rev-vdW-DF2 run on reaction Al(N(CH3)2)(dmap)* → Al(N(CH3)2)* + dmap* on Al/Cu-terminated θ-CuAl2(101), dmap: 1-dimethylamino-2-propoxide (remark: DFT didn't follow the whole path) finished: dTS(Al-N), breaking bond = 3.09 Å, ν‡ (magnitude of the imaginary frequency, fixed slab) = 49 1/cm, net Bader charge of the adsorbate at the transition state = -0.32 e, ΔE_ZPE‡ for the forward reaction = -0.08 eV
rev-vdW-DF2 run on reaction AlH3(N(CH3)3)* → AlH3* + N(CH3)3* on Al-terminated Al3Ti(110) precovered with 17.1 Al per nm², 1.4 nm² surface supercell finished: dTS(Al-N), breaking bond = 3.33 Å, ν‡ (magnitude of the imaginary frequency, fixed slab) = 23 1/cm, net Bader charge of the adsorbate at the transition state = -1.03 e, ΔE_ZPE‡ for the forward reaction = -0.09 eV
rev-vdW-DF2 run on reaction Al(N(CH3)2)* → Al* + N(CH3)2* on Al/Cu-terminated η2-CuAl(001) (axes b < c < a) finished: dTS(Al-N), breaking bond = 3.37 Å, ν‡ (magnitude of the imaginary frequency, fixed slab) = 108 1/cm, net Bader charge of the adsorbate at the transition state = -0.77 e, ΔE_ZPE‡ for the forward reaction = -0.07 eV
rev-vdW-DF2 run on reaction AlH3(N(CH3)3)* → AlH3* + N(CH3)3* on Al/Ir-terminated IrAl(110) precovered with 6.8 Cl per nm², 1.02 nm² surface supercell finished: dTS(Al-N), breaking bond = 3.43 Å, ν‡ (magnitude of the imaginary frequency, fixed slab) = 33 1/cm, net Bader charge of the adsorbate at the transition state = 1.00 e, ΔE_ZPE‡ for the forward reaction = -0.12 eV